DFT results

Crystal; Space group; Functional; Remark; Bulk elastic modulus [GPa]
LuLi₂Ag₃; P3̄m1; PET-OMAD-S (machine-learned potential); -; 53
LiTaNb2O8; P-1; DFT (PBEsol); -; 108
AuCuIn; I4mm; PET-OMat-S (machine-learned potential); -; 85
Mo2Co3NiSi6; Pm; MACE-MPA-0 (machine-learned potential); -; 185
Ba₂CaRuO₆; I4/m; DFT (PBEsol); not the ground state; 122
NbPtGe; Pnma; PET-OMat-S (machine-learned potential); -; 197
WIr₂Al; P4/mmm; HSE06 hybrid DFT; -; 314
PdRh₂PtAg₂; C2/m; MACE-MPA-0 (machine-learned potential); -; 155